Computed values

Br6 Ca1 Na1 Sc1 (Fdd2), element: Na, temperature: 600, vacancies: 2
functional: PET-MAD corrected by r²SCAN+rVV10, by classical dynamics
activation energy of Na's diffusion with 2% of its sites empty, in dynamics under a potential corrected by DFT: 0.33 eV

Na3YCl6 (Fddd), element: Na, temperature: 600, vacancies: 2
functional: PET-MAD corrected by r²SCAN+rVV10, by classical dynamics
remark: the mean slope of a curved Arrhenius plot
activation energy of Na's diffusion with 2% of its sites empty, in dynamics under a potential corrected by DFT: 0.47 eV